With r2SCAN, we obtain for Pt2MnMg [Pmmm] an enthalpy of formation of -0.8 eV/atom.